DFT results

tetragonal vanadium phosphide VP2 (I4/mcm, #140) by DFT-r2SCAN => G 97 GPa, elastic modulus (E) 236 GPa
trigonal scandium aluminum selenide ScAl2Se4 (P-3m1, #164) by r2SCAN+rVV10 => G 17 GPa, elastic modulus (E) 45 GPa
trigonal Ti4GaSe8Cl3 (P3m1, #156) by r2SCAN+rVV10 => G 14 GPa, elastic modulus (E) 36 GPa
cubic hafnium molybdenum nitride Hf13Mo3N16 (Pm-3m, #221) by DFT-r2SCAN => G 133 GPa, elastic modulus (E) 345 GPa
orthorhombic TaCo5 intermetallic (Pmmn, #59) by DFT-r2SCAN => G 87 GPa, elastic modulus (E) 229 GPa
TaNbC2 (Fd-3m) by DFT-r2SCAN => G 223 GPa, elastic modulus (E) 544 GPa
orthorhombic gallium tin oxide Ga4SnO7 (Pmn2_1, #31) by DFT-r2SCAN => G 26 GPa, elastic modulus (E) 64 GPa
Lu17Al15O48 (P-1) by DFT-r2SCAN => G 120 GPa, elastic modulus (E) 305 GPa
KNi2P4 (I4/mmm) by DFT-r2SCAN => G 43 GPa, elastic modulus (E) 113 GPa
rhombohedral CaGeSi (R-3m, #166) by r2SCAN+rVV10 => G 44 GPa, elastic modulus (E) 108 GPa
hexagonal zirconium telluride Zr3Te4 (P6_3/m, #176) by DFT-r2SCAN => G 30 GPa, elastic modulus (E) 74 GPa
Ca3Os4Si4 (I4/mmm) by DFT-r2SCAN => G 57 GPa, elastic modulus (E) 140 GPa
rhombohedral TbGeSe3 (R-3, #148) by r2SCAN+D4 => G 16 GPa, elastic modulus (E) 39 GPa
orthorhombic Cs2C2O4 (Pbam, #55) by DFT-r2SCAN => G 9 GPa, elastic modulus (E) 25 GPa
monoclinic vanadium molybdenum aluminum silicide VMoAl3Si (Pc, #7) by DFT-PBEsol => G 58 GPa, elastic modulus (E) 154 GPa
trigonal Pt2Ga2Al intermetallic (P-3m1, #164) by DFT-r2SCAN => G 60 GPa, elastic modulus (E) 160 GPa
orthorhombic InCdLiI3Br (Pnma, #62) by DFT-r2SCAN => G 6 GPa, elastic modulus (E) 15 GPa
Zr3Te2 (I4/mmm) by DFT-r2SCAN => G 29 GPa, elastic modulus (E) 70 GPa
cubic lanthanum gallium oxide La3GaO (Pm-3m, #221) by DFT-r2SCAN => G 39 GPa, elastic modulus (E) 99 GPa
tetragonal zirconium niobium silicide Zr2NbSi2 (P4/mbm, #127) by DFT-r2SCAN => G 111 GPa, elastic modulus (E) 270 GPa
CoFe4Se4 (I4/m) by DFT-r2SCAN => G 28 GPa, elastic modulus (E) 73 GPa
monoclinic cesium yttrium gallium telluride CsY3Ga2Te4 (P2/m, #10) by r2SCAN+rVV10 => G 15 GPa, elastic modulus (E) 38 GPa
triclinic lutetium oxide Lu16O23 (P1, #1) by DFT-r2SCAN => G 72 GPa, elastic modulus (E) 186 GPa
triclinic CsSe3S3 (P-1, #2) by r2SCAN+rVV10 => G 5 GPa, elastic modulus (E) 13 GPa